First-principles data

Formula & Space group & Case & Theory & Calculated direct gap Eg,dir [eV] \\
\hline
PbSbO2I & - & (110) slab, ~11 Å thick, indexed on the ordered crystal's axes, outermost I replaced by Br & DFT-HSE06 & 3.338 \\
Ge5Si & C2/m & (110) surface, 7.6 Å film, hydrogen-capped & HSEsol & 2.476 \\
ZrHfS3Se & C2/m & isolated sheet, 3-layer-thick film & r2SCAN+rVV10 & 1.137 \\
Ag2MgGeSe4(100) surface & I-4 & slab thickness = 14.8 Å & DFT-HSE06 & 1.789 \\